Relaxed structures from a DFT study of RuCl2(CO)3 adsorbed on Ru/Si-terminated CsCl-type RuSi(110) precovered with 14.4 Si per nm²

They can include metastable forms and reference structures, such as a clean host or a free molecule. Learned potentials proposed many of the starting structures, and made any amorphous part.

A slab (C3Cl2O3Ru33Si46), relaxed in rev-vdW-DF2 with the first 32 atoms held:
87
Lattice="10.1525 0 0 -3.3842 9.5719 0 0 0 27.5" pbc="T T F"
Ru 0.846 1.196 6
Si 3.384 1.196 6
Ru 5.922 1.196 6
Si 8.46 1.196 6
Si 0 3.59 6
Ru 2.538 3.59 6
Si 5.076 3.59 6
Ru 7.614 3.59 6
Ru -0.846 5.982 6
Si 1.692 5.982 6
Ru 4.23 5.982 6
Si 6.768 5.982 6
Si -1.692 8.375 6
Ru 0.846 8.375 6
Si 3.384 8.375 6
Ru 5.922 8.375 6
Si 0 0 8.072
Ru 2.538 0 8.072
Si 5.076 0 8.072
Ru 7.614 0 8.072
Ru -0.846 2.393 8.072
Si 1.692 2.393 8.072
Ru 4.23 2.393 8.072
Si 6.768 2.393 8.072
Si -1.692 4.786 8.072
Ru 0.846 4.786 8.072
Si 3.384 4.786 8.072
Ru 5.922 4.786 8.072
Ru -2.538 7.179 8.072
Si 0 7.179 8.072
Ru 2.538 7.179 8.072
Si 5.076 7.179 8.072
Ru 0.831 1.202 10.141
Ru 2.558 3.583 10.12
Si 5.098 3.622 10.148
Ru 7.609 3.584 10.124
Ru -0.851 5.974 10.142
Si 6.81 6.034 10.145
Si -1.667 8.409 10.14
Ru 0.842 8.365 10.114
Ru 5.926 8.377 10.12
Si 8.431 1.146 10.176
Si 3.402 1.224 10.162
Ru 5.902 1.197 10.162
Si -0.023 3.539 10.15
Si 1.659 5.933 10.169
Ru 4.231 5.984 10.152
Si 3.361 8.325 10.164
Si 0.045 0.024 12.238
Ru 2.65 0.156 12.175
Ru 9.155 2.25 12.221
Si 1.695 2.369 12.196
Si 6.723 2.434 12.159
Ru 0.77 4.592 12.177
Si -1.646 4.744 12.178
Si 3.404 4.838 12.22
Ru 6.036 4.929 12.204
Ru 2.366 7.047 12.207
Si -0.057 7.226 12.197
Si 5.09 7.162 12.196
Ru -2.479 7.337 12.202
Ru 4.152 9.386 12.2
Si 1.727 9.503 12.18
Ru 4.281 2.578 12.257
Si 4.082 1.006 14.195
Si 7.517 5.895 14.264
Si 6.403 0.222 14.43
Si 7.74 2.156 14.44
Si -0.332 5.119 14.411
Si 3.207 6.183 14.448
Si -0.158 1.371 14.46
Si 1.191 3.331 14.485
Si 3.709 3.604 14.507
Si 6.12 3.99 14.499
Si 0.984 7.054 14.503
Si 4.663 8.104 14.489
Si -2.947 8.443 14.642
Si -0.554 8.831 15.217
Cl 7.015 8.333 17.168
Cl -0.32 6.382 17.414
C 2.268 1.049 17.701
O 2.066 2.185 17.687
Ru -0.77 8.775 17.695
C 1.078 9.059 17.79
O 2.217 9.23 17.83
C -1.099 8.444 19.631
O -1.219 8.271 20.755

A slab (C3Cl2O3Ru33Si46), relaxed in rev-vdW-DF2 with the first 32 atoms held:
87
Lattice="10.1525 0 0 -3.3842 9.5719 0 0 0 27.5" pbc="T T F"
Ru 0.846 1.196 6
Si 3.384 1.196 6
Ru 5.922 1.196 6
Si 8.46 1.196 6
Si 0 3.59 6
Ru 2.538 3.59 6
Si 5.076 3.59 6
Ru 7.614 3.59 6
Ru -0.846 5.982 6
Si 1.692 5.982 6
Ru 4.23 5.982 6
Si 6.768 5.982 6
Si -1.692 8.375 6
Ru 0.846 8.375 6
Si 3.384 8.375 6
Ru 5.922 8.375 6
Si 0 0 8.072
Ru 2.538 0 8.072
Si 5.076 0 8.072
Ru 7.614 0 8.072
Ru -0.846 2.393 8.072
Si 1.692 2.393 8.072
Ru 4.23 2.393 8.072
Si 6.768 2.393 8.072
Si -1.692 4.786 8.072
Ru 0.846 4.786 8.072
Si 3.384 4.786 8.072
Ru 5.922 4.786 8.072
Ru -2.538 7.179 8.072
Si 0 7.179 8.072
Ru 2.538 7.179 8.072
Si 5.076 7.179 8.072
Ru 0.83 1.202 10.134
Ru 2.553 3.584 10.121
Ru 7.604 3.587 10.122
Ru -0.853 5.975 10.147
Si 6.809 6.031 10.147
Si -1.667 8.411 10.141
Ru 0.844 8.363 10.114
Ru 5.929 8.373 10.12
Si 8.431 1.146 10.168
Si 3.401 1.228 10.159
Ru 5.903 1.194 10.163
Si -0.023 3.54 10.153
Si 5.097 3.62 10.15
Si 1.658 5.933 10.17
Ru 4.232 5.982 10.154
Si 3.363 8.325 10.163
Si 0.05 0.027 12.225
Ru 2.651 0.165 12.165
Ru 9.154 2.249 12.204
Si 1.679 2.37 12.215
Si 6.72 2.434 12.163
Ru 0.777 4.596 12.184
Si -1.642 4.739 12.183
Si 3.402 4.835 12.213
Ru 6.038 4.928 12.212
Ru 2.372 7.048 12.209
Si -0.06 7.236 12.188
Si 5.088 7.16 12.198
Ru -2.479 7.339 12.213
Ru 4.16 9.386 12.199
Si 1.734 9.498 12.181
Ru 4.279 2.58 12.257
Si 4.105 0.994 14.184
Si 7.539 5.9 14.266
Si 6.422 0.228 14.429
Si -0.129 1.388 14.441
Si 7.76 2.161 14.437
Si -0.301 5.092 14.401
Si 3.231 6.2 14.441
Si 1.243 3.313 14.546
Si 3.726 3.637 14.5
Si 6.14 3.996 14.513
Si 0.997 7.067 14.469
Si 4.69 8.12 14.492
Si -2.92 8.477 14.636
Si -0.524 8.85 15.238
Cl 7.013 8.474 17.173
Cl 2.03 1.868 17.254
Ru -0.809 9.091 17.697
C 4.375 0.027 17.788
O 5.48 0.354 17.825
O -0.145 6.143 17.949
C -0.395 7.266 17.863
C -1.295 9.412 19.602
O 1.872 0.027 20.709

A slab (C3Cl2O3Ru33Si46), relaxed in rev-vdW-DF2 with the first 32 atoms held:
87
Lattice="10.1525 0 0 -3.3842 9.5719 0 0 0 27.5" pbc="T T F"
Ru 0.846 1.196 6
Si 3.384 1.196 6
Ru 5.922 1.196 6
Si 8.46 1.196 6
Si 0 3.59 6
Ru 2.538 3.59 6
Si 5.076 3.59 6
Ru 7.614 3.59 6
Ru -0.846 5.982 6
Si 1.692 5.982 6
Ru 4.23 5.982 6
Si 6.768 5.982 6
Si -1.692 8.375 6
Ru 0.846 8.375 6
Si 3.384 8.375 6
Ru 5.922 8.375 6
Si 0 0 8.072
Ru 2.538 0 8.072
Si 5.076 0 8.072
Ru 7.614 0 8.072
Ru -0.846 2.393 8.072
Si 1.692 2.393 8.072
Ru 4.23 2.393 8.072
Si 6.768 2.393 8.072
Si -1.692 4.786 8.072
Ru 0.846 4.786 8.072
Si 3.384 4.786 8.072
Ru 5.922 4.786 8.072
Ru -2.538 7.179 8.072
Si 0 7.179 8.072
Ru 2.538 7.179 8.072
Si 5.076 7.179 8.072
Ru 0.842 1.198 10.144
Si 3.405 1.223 10.115
Ru 7.604 3.593 10.133
Ru -0.841 5.968 10.115
Si -1.695 8.4 10.117
Ru 0.84 8.374 10.111
Ru 5.899 8.386 10.142
Ru 5.91 1.194 10.151
Si 8.451 1.153 10.179
Si -0.026 3.558 10.171
Ru 2.549 3.592 10.155
Si 5.088 3.616 10.156
Si 1.674 5.934 10.159
Ru 4.256 5.971 10.178
Si 6.8 6.003 10.156
Si 3.363 8.334 10.172
Si 6.752 2.405 12.084
Si -0.032 7.182 12.09
Ru 2.607 0.125 12.173
Ru 9.162 2.274 12.22
Si 1.716 2.381 12.171
Ru 0.726 4.636 12.221
Si -1.69 4.778 12.205
Ru 2.367 7.042 12.199
Si 5.174 7.162 12.171
Ru -2.44 7.307 12.157
Si 1.702 9.511 12.164
Si 0.054 0.007 12.288
Ru 4.3 2.505 12.273
Si 3.409 4.786 12.25
Ru 6.036 4.893 12.292
Ru 4.131 9.415 12.259
Si -0.928 8.292 14.24
Si 3.844 0.779 14.264
Si 7.647 1.722 14.297
Si 5.813 3.352 14.258
Si 0.913 6.68 14.321
Si 0.915 3.047 14.391
Si 4.473 7.821 14.392
Si -0.254 1.012 14.526
Si 3.143 5.868 14.453
Si 2.793 9.476 14.489
Si 3.441 3.192 14.577
Si -0.538 4.856 14.646
Si 7.192 5.346 14.666
Si 6.941 7.765 14.681
Cl -0.633 5.215 17.111
Cl 7.037 7.701 17.139
C 7.107 3.356 17.412
C 5.204 5.231 17.43
Ru 7.077 5.226 17.374
O 7.128 2.207 17.521
O 4.056 5.23 17.55
C 7.282 5.445 19.309
O 7.32 5.449 20.455

A slab (C3Cl2O3Ru33Si46), relaxed in rev-vdW-DF2 with the first 32 atoms held:
87
Lattice="10.1525 0 0 -3.3842 9.5719 0 0 0 27.5" pbc="T T F"
Ru 0.846 1.196 6
Si 3.384 1.196 6
Ru 5.922 1.196 6
Si 8.46 1.196 6
Si 0 3.59 6
Ru 2.538 3.59 6
Si 5.076 3.59 6
Ru 7.614 3.59 6
Ru -0.846 5.982 6
Si 1.692 5.982 6
Ru 4.23 5.982 6
Si 6.768 5.982 6
Si -1.692 8.375 6
Ru 0.846 8.375 6
Si 3.384 8.375 6
Ru 5.922 8.375 6
Si 0 0 8.072
Ru 2.538 0 8.072
Si 5.076 0 8.072
Ru 7.614 0 8.072
Ru -0.846 2.393 8.072
Si 1.692 2.393 8.072
Ru 4.23 2.393 8.072
Si 6.768 2.393 8.072
Si -1.692 4.786 8.072
Ru 0.846 4.786 8.072
Si 3.384 4.786 8.072
Ru 5.922 4.786 8.072
Ru -2.538 7.179 8.072
Si 0 7.179 8.072
Ru 2.538 7.179 8.072
Si 5.076 7.179 8.072
Ru 0.83 1.201 10.14
Ru 2.558 3.582 10.12
Si 5.097 3.621 10.149
Ru 7.608 3.583 10.124
Ru -0.851 5.973 10.142
Si 6.809 6.033 10.145
Si -1.668 8.408 10.14
Ru 0.842 8.364 10.114
Ru 5.925 8.377 10.12
Si 8.431 1.145 10.176
Si 3.401 1.223 10.162
Ru 5.902 1.196 10.162
Si -0.023 3.539 10.15
Si 1.659 5.932 10.169
Ru 4.23 5.983 10.152
Si 3.36 8.324 10.164
Si 0.045 0.023 12.238
Ru 2.649 0.155 12.173
Ru 9.154 2.249 12.22
Si 1.694 2.367 12.197
Si 6.722 2.433 12.159
Ru 0.77 4.59 12.177
Si -1.646 4.744 12.178
Si 3.403 4.836 12.221
Ru 6.035 4.928 12.205
Ru 2.365 7.045 12.207
Si -0.058 7.228 12.194
Si 5.089 7.161 12.195
Ru -2.48 7.335 12.202
Ru 4.15 9.384 12.201
Si 1.726 9.502 12.181
Ru 4.28 2.575 12.259
Si 4.076 0.998 14.197
Si 7.514 5.891 14.264
Si 6.401 0.217 14.432
Si 7.738 2.15 14.439
Si -0.336 5.116 14.413
Si 3.205 6.178 14.448
Si -0.16 1.368 14.46
Si 1.188 3.328 14.486
Si 3.706 3.6 14.509
Si 6.117 3.984 14.498
Si 0.983 7.05 14.497
Si 4.661 8.099 14.488
Si -2.95 8.439 14.639
Si -0.557 8.82 15.221
Cl 7.003 8.32 17.165
Cl -0.348 6.338 17.4
C 2.267 1.008 17.718
O 2.064 2.144 17.71
Ru -0.778 8.734 17.698
C 1.072 9.004 17.799
O 2.212 9.168 17.844
C -1.12 8.382 19.629
O -1.255 8.198 20.749

A slab (C3Cl2O3Ru33Si46), relaxed in rev-vdW-DF2 with the first 32 atoms held:
87
Lattice="10.1525 0 0 -3.3842 9.5719 0 0 0 27.5" pbc="T T F"
Ru 0.846 1.196 6
Si 3.384 1.196 6
Ru 5.922 1.196 6
Si 8.46 1.196 6
Si 0 3.59 6
Ru 2.538 3.59 6
Si 5.076 3.59 6
Ru 7.614 3.59 6
Ru -0.846 5.982 6
Si 1.692 5.982 6
Ru 4.23 5.982 6
Si 6.768 5.982 6
Si -1.692 8.375 6
Ru 0.846 8.375 6
Si 3.384 8.375 6
Ru 5.922 8.375 6
Si 0 0 8.072
Ru 2.538 0 8.072
Si 5.076 0 8.072
Ru 7.614 0 8.072
Ru -0.846 2.393 8.072
Si 1.692 2.393 8.072
Ru 4.23 2.393 8.072
Si 6.768 2.393 8.072
Si -1.692 4.786 8.072
Ru 0.846 4.786 8.072
Si 3.384 4.786 8.072
Ru 5.922 4.786 8.072
Ru -2.538 7.179 8.072
Si 0 7.179 8.072
Ru 2.538 7.179 8.072
Si 5.076 7.179 8.072
Ru 0.851 1.191 10.14
Ru 5.928 1.202 10.145
Si 5.042 3.553 10.147
Ru 7.597 3.599 10.117
Ru -0.854 5.992 10.145
Si 6.748 5.967 10.13
Si -1.71 8.346 10.116
Ru 0.843 8.384 10.121
Ru 5.925 8.369 10.147
Si 3.365 1.199 10.151
Si 8.497 1.232 10.163
Si 0.04 3.607 10.159
Ru 2.541 3.586 10.155
Si 1.727 6.003 10.171
Ru 4.235 5.972 10.154
Si 3.42 8.398 10.163
Si 5.051 0.024 12.104
Si 8.416 4.793 12.096
Si 0.048 7.177 12.146
Ru 7.737 0.134 12.218
Si 6.817 2.392 12.172
Ru -0.775 2.568 12.179
Ru 5.812 4.663 12.216
Ru 0.942 4.895 12.218
Si 5.074 7.134 12.22
Ru 2.61 7.352 12.195
Ru -0.947 9.461 12.194
Si -3.353 9.561 12.155
Ru 4.121 2.281 12.28
Si 1.684 2.37 12.339
Si 3.372 4.779 12.273
Ru 7.525 7.064 12.263
Si 3.687 0.463 14.232
Si 5.616 3.228 14.272
Si -0.805 4.148 14.299
Si 7.104 5.201 14.322
Si -1.172 7.998 14.263
Si 2.449 8.877 14.341
Si 9.312 0.445 14.41
Si 7.123 1.269 14.448
Si 0.489 6.134 14.395
Si 3.926 7.022 14.419
Si 6.527 7.545 14.542
Si 0.617 2.286 14.702
Si 2.58 5.129 14.827
Si 3.305 2.719 15.027
Cl 0.731 2.165 17.222
Cl 2.516 5.103 17.248
C 3.536 0.919 17.624
Ru 3.1 2.738 17.608
O 0.424 9.37 17.645
C 4.915 3.205 17.669
O 6.029 3.493 17.739
C 2.768 2.885 19.556
O 2.696 2.907 20.698
